First-principles data

1. chalcopyrite LiGaTe2: PET-OMat-S (machine-learned potential) volume per atom 30.8 Å³/atom
2. MgZn3O4 (R-3m, no. 166), substitutional F on the O site (next to 6 Zn), 1 out of 16: SevenNet-l3i5+D3(BJ) (machine-learned potential) substitutional energy 0.46 eV